Computed values

## OH- and NH-terminated β-Si3N4(0001) (6.0 OH/nm², 6.0 NH/nm²), reaction O-H* + Ru(PhEt)(Et-chd) → O-Ru(PhEt)(Et-chd·H)* (Ru(PhEt)(Et-chd) = (1-ethyl-1,4-cyclohexadiene)(ethylbenzene)ruthenium), 1.50 nm² cell, gas at 10 Pa
transition-state theory on HSE06-D3(BJ)//r2SCAN+rVV10 results
remark: r2SCAN+rVV10 missed its lab check on sticking probabilities; a lower path may exist; the product can fall back, so it assumes a further step that takes 1 s; the slab has a lower form
log10 of the net rate per site in s⁻¹ at 150 °C, for this reaction in the absence of competing ones: -14.3
log10 of the net rate per site in s⁻¹ at 250 °C, for this reaction in the absence of competing ones: -14.6
log10 of the net rate per site in s⁻¹ at 350 °C, for this reaction in the absence of competing ones: -14.9
log10 of the net rate per site in s⁻¹ at 450 °C, for this reaction in the absence of competing ones: -15.1

## a-SiO2 with a surface OH coverage of 4.1 per nm², reaction Ru(tmm)(CO)3 → Ru(tmm)(CO)2* + CO (Ru(tmm)(CO)3 = tricarbonyl(trimethylenemethane)ruthenium) at a full inhibitor layer of acetic acid (bound by AcOH + OH* → C2H3O2* + H2O; 3.4 per nm²), 1.45 nm² cell, gas at 10 Pa
transition-state theory on HSE06-D3(BJ)//r2SCAN+rVV10 results
remark: not checked against measurements; from a constrained structure, not a true saddle; one patch of a glass that a learned potential made; the constraint may raise the top; the slab has a lower form; with estimated vibrations
log10 of the net rate per site in s⁻¹ at 150 °C, for this reaction in the absence of competing ones: -19.5
log10 of the net rate per site in s⁻¹ at 250 °C, for this reaction in the absence of competing ones: -16.1
log10 of the net rate per site in s⁻¹ at 350 °C, for this reaction in the absence of competing ones: -13.8